{"formula": "Pd3Os on an amorphous SiO2 substrate", "xc": "r2SCAN with HSE06 band edges", "remark": "a learned potential made the glass; doubtful", "hole barrier [eV]": 4.626}